DFT results

Compound, Case, Functional, Remark, Nuclear quadrupole coupling constant C_Q of ¹⁷O [MHz]
amorphous InGaZnO4 generated with a cooling rate of 270 K/ps, "O atom (bonded to 1 In, 1 Ga and 1 Zn; to 1 In, 1 Ga and 2 Zn without the defect; 3.70 Å from the defect) at interstitial H (charge -1; as H on metal; nearest metals Zn at 1.6 Å, Zn at 2.0 Å, In at 2.7 Å, Ga at 2.8 Å and Zn at 3.1 Å)", HSE06 on r²SCAN geometries, such values missed their lab check; a learned potential made the glass; usually not the lowest form at this charge; includes a lasting rearrangement of the glass, 4.22